DFT results

PBE0-D3(BJ)//ωB97X-D3(BJ) run on polar dissociation of an isolated HNSi molecule to SiN⁺ and H⁻ by electron impact, parent molecule: iminosilylene (remark: not checked against measurements) finished: thermodynamic threshold (T = 0 K) = 14.67 eV
ωB97M-V//ωB97X-D3(BJ) run on gas-phase ion-pair formation e⁻ + AlHMe → AlMe⁺ + H⁻ + e⁻ (remark: not checked against measurements) finished: thermodynamic threshold (T = 0 K) = 8.81 eV
PBE0-D3(BJ)//ωB97X-D3(BJ) run on gas-phase electron-impact dissociative ionization NbO(OH)3 + e⁻ → OH⁺ + NbO(OH)2 + 2e⁻ (remark: not checked against measurements) finished: thermodynamic threshold (T = 0 K) = 17.96 eV
ωB97M-V//ωB97X-D3(BJ) run on gas-phase dissociative electron attachment e⁻ + Cu(acac)(N2) → Cu(acac)⁻ + N2, acac: acetylacetonato (remark: not checked against measurements) finished: thermodynamic threshold (T = 0 K) = 0.35 eV
PBE0-D3(BJ)//ωB97X-D3(BJ) run on gas-phase dissociative ionization e⁻ + SiHMe → SiH⁺ + CH3 + 2 e⁻ (remark: not checked against measurements) finished: thermodynamic threshold (T = 0 K) = 11.13 eV
PBE0-D3(BJ)//ωB97X-D3(BJ) run on gas-phase dissociative electron attachment e⁻ + IrCp(CO) → Ir(CO)⁻ + Cp (remark: not checked against measurements; a ground state's spin is unsure) finished: thermodynamic threshold (T = 0 K) = 2.02 eV
B2GP-PLYP-D3(BJ)//ωB97X-D3(BJ) run on gas-phase DI process e⁻ + RuO(OH)2 → 2e⁻ + RuO(OH)⁺ + OH (remark: not checked against measurements; a ground state's spin is unsure) finished: thermodynamic threshold (T = 0 K) = 11.57 eV
r2SCAN-D4//ωB97X-D3(BJ) run on gas-phase ion-pair formation e⁻ + InMe2(GeH3) → InMe2⁺ + GeH3⁻ + e⁻ (remark: not checked against measurements) finished: thermodynamic threshold (T = 0 K) = 6.79 eV
CCSD(T)//ωB97X-D3(BJ) run on the gas-phase dissociative ionization e⁻ + CFClBr2 → CFBr2⁺ + Cl + 2 e⁻ finished: thermodynamic threshold (T = 0 K) = 11.17 eV
CCSD(T)//ωB97X-D3(BJ) run on gas-phase dissociative electron attachment e⁻ + MoCl2(OMe) → MoCl2 + OCH3⁻ (remark: not checked against measurements) finished: thermodynamic threshold (T = 0 K) = 2.40 eV
PBE0-D3(BJ)//ωB97X-D3(BJ) run on gas-phase dissociative electron attachment e⁻ + SiMe2(NMe2) → SiMe2⁻ + NMe2 (remark: not checked against measurements) finished: thermodynamic threshold (T = 0 K) = 2.42 eV
B2GP-PLYP-D3(BJ)//ωB97X-D3(BJ) run on PCl + Cl⁺ + 2e⁻ channel in the electron ionization of gas-phase PCl2 (remark: not checked against measurements) finished: thermodynamic threshold (T = 0 K) = 16.12 eV
ωB97M-V//ωB97X-D3(BJ) run on the gas-phase dissociative ionization e⁻ + GeHF2Cl → GeHF2⁺ + Cl + 2 e⁻ (remark: not checked against measurements) finished: thermodynamic threshold (T = 0 K) = 13.05 eV
PBE0-D3(BJ)//ωB97X-D3(BJ) run on gas-phase dissociative electron attachment e⁻ + SnMe3Ph → SnMe2Ph⁻ + CH3 (remark: not checked against measurements) finished: thermodynamic threshold (T = 0 K) = 1.13 eV
r2SCAN-D4//ωB97X-D3(BJ) run on electron ionization of gaseous ZnCl with loss of a neutral chlorine atom to leave Zn⁺ + 2e⁻ (remark: not checked against measurements) finished: thermodynamic threshold (T = 0 K) = 11.78 eV
PBE0-D3(BJ)//ωB97X-D3(BJ) run on polar dissociation of an isolated SnH2(AsH3) molecule to SnH(AsH3)⁺ and H⁻ by electron impact (remark: not checked against measurements) finished: thermodynamic threshold (T = 0 K) = 8.45 eV
B2GP-PLYP-D3(BJ)//ωB97X-D3(BJ) run on gas-phase ion-pair formation e⁻ + Al(nPr)Cl → AlCl⁻ + nPr⁺ (rearranged) + e⁻ (remark: not checked against measurements) finished: thermodynamic threshold (T = 0 K) = 8.37 eV
PBE0-D3(BJ)//ωB97X-D3(BJ) run on gas-phase ion-pair formation e⁻ + CF3COMe → CH3C(O)CF2⁺ + F⁻ + e⁻, parent molecule: 1,1,1-trifluoroacetone (remark: not checked against measurements) finished: thermodynamic threshold (T = 0 K) = 10.35 eV
PBE0-D3(BJ)//ωB97X-D3(BJ) run on electron-induced heterolysis of gas-phase Co(C2H4) into the Co anion and the C2H4 cation (remark: not checked against measurements; a ground state's spin is unsure) finished: thermodynamic threshold (T = 0 K) = 10.12 eV
B2GP-PLYP-D3(BJ)//ωB97X-D3(BJ) run on gas-phase dissociative electron attachment e⁻ + Sn(vinyl)3 → Sn(vinyl)2 + C2H3⁻ (remark: not checked against measurements) finished: thermodynamic threshold (T = 0 K) = 1.20 eV
ωB97M-V//ωB97X-D3(BJ) run on the gas-phase dissociative electron attachment e⁻ + AlMe(OH2) → Al(OH2)⁻ (rearranged) + CH3 (remark: not checked against measurements) finished: thermodynamic threshold (T = 0 K) = 0.29 eV
ωB97M-V//ωB97X-D3(BJ) run on gas-phase dissociative electron attachment e⁻ + Rh(MeCp)2 → Rh(MeCp)⁻ + MeCp (remark: not checked against measurements) finished: thermodynamic threshold (T = 0 K) = 3.22 eV
ωB97M-V//ωB97X-D3(BJ) run on gas-phase dissociative electron attachment e⁻ + ZrMe(OMe) → Zr(OMe)⁻ + CH3 (remark: not checked against measurements; a ground state's spin is unsure) finished: thermodynamic threshold (T = 0 K) = 2.41 eV
ωB97M-V//ωB97X-D3(BJ) run on gas-phase ion-pair formation e⁻ + SiF2(NMe2) → SiF(NMe2)⁺ + F⁻ + e⁻ (remark: not checked against measurements) finished: thermodynamic threshold (T = 0 K) = 9.93 eV